Computed values

When Pt5Rh3 (space group I4/mmm, #139) is calculated with PBEsol, the calculated density is 18.46 g/cc, the nearest-neighbor distance averaged over all atoms is 2.733 Å, the unit-cell edge length a is 5.469 Å, the c is 7.724 Å, the Rh–neighbour distance averaged over the 12 closest atoms is 2.733 Å and the Pt–neighbour distance averaged over the 12 closest atoms is 2.733 Å.
We ran PET-OMat-S+D3(BJ) (machine-learned potential) on AlIn2N12Sc9 (space group C2/m, #12) and found that its atomic volume is 11.2 Å³/atom.
We ran PBEsol on a film with its surfaces parallel to the (100) planes of BaIn4 (thickness of about 7 Å, with substitution of the outermost In by Li) (remark: doubtful) and found that its mean density of states in a window of roughly ±0.2 eV centred on E_F is 0.682 states/eV per atom.
When MgSSeZn (space group P3m1, #156) is calculated with PBE, the atomic volume is 23.4 Å³/atom.
When Ge4SiSn3 (space group P-43m, #215) is calculated with r²SCAN, the polycrystalline shear modulus in the Voigt-Reuss-Hill approximation is 40.61 GPa, the polycrystalline Young's modulus (Hill) is 99.37 GPa, the mixing energy relative to SiGe and SnGe in the F-43m structure is 33.38 meV/atom, the Poisson's ratio (Hill) is 0.224, the theoretical Vickers hardness (H_v, empirical model) is 6.131 GPa and the polycrystalline P-wave velocity is 4.662 km/s.
When the (001) facet of diamond-cubic germanium (space group Fd-3m, #227) (film thickness: 10.1 Å, termination: H) is calculated with PBE, the surface energy referenced to the bulk and molecular H2 is 0.607 J/m².
We ran PBE on Mg6Al3BS12 (space group Pm) (remark: doubtful) and found that its orientationally averaged effective hole mass (harmonic average) is 1.172 m₀.
When the (110) facet of C2HfTa (space group P4/mmm, #123) (9.0-Å-thick slab) is calculated with PBEsol, the work function φ is 3.57 eV.
We ran PBEsol on SiVW (space group P-62m, #189) and found that its mean density of states in a window of roughly ±0.4 eV centred on E_F is 0.598 states/eV per atom.
When a neutral Si vacancy (V_Si) in GeO8SiTh2 (space group I-4m2, #119) (48 atoms per supercell, pure elements as reference) is calculated with MACE-MPA-0+D3(BJ) (machine-learned potential), the ΔE_f is 14.72 eV.
When MoSeTe (space group Cm) is calculated with r2SCAN+rVV10, the unit-cell edge length a is 28.21 Å, the unit-cell parameter b is 3.424 Å, the c is 5.922 Å, the calculated density is 7.184 g/cc, the nearest-neighbor distance averaged over all atoms is 2.599 Å and the lattice angle β of the conventional cell is 102.1 deg.
When the (110) facet of B2FeNi3 (space group Fmm2, #42) (7.3-Å-thick slab) is calculated with SevenNet-l3i5 (machine-learned potential), the surface formation energy is 2.46 J/m².
We ran r²SCAN on Th4O4Se3S (space group I4mm) and found that its formation enthalpy is -3.26 eV/atom.
We ran PET-MAD-S 1.6 (machine-learned potential) on a Bi atom occupying a Hf lattice site (Bi_Hf) in HfN2Zr (space group P-3m1, #164) (on 1 of 8 sublattice sites) and found that its ΔE_sub is 7.07 eV.
We ran RPBE on ReW3 (space group Pm-3n, #223) and found that its formation enthalpy is 0.03 eV/atom.
When CoRh (space group P-6m2, #187) is calculated with PBE, the unit-cell edge length a is 2.658 Å, the c is 4.203 Å, the calculated density is 10.45 g/cc, the nearest-neighbor distance averaged over all atoms is 2.602 Å and the shortest interatomic distance is 2.602 Å.